1. V_Si-H complex near the interface of SiO2 on polar 4H-SiC faces, in the 4H-SiC, 0.7 Å away from interface 1 with SiO2, Si face (0001): HSE06 hybrid DFT (remark: one site in one model; the defect moves or rebonds away from this site; includes a wider rearrangement of the stack; not checked against measurements) E_bind of H (isolated-atom reference, positive = stable against loss of the atom), same charge 0 with and without the atom 3.40 eV, H binding energy Eb (free-atom reference, positive if bound, EF at 4H-SiC midgap) 2.74 eV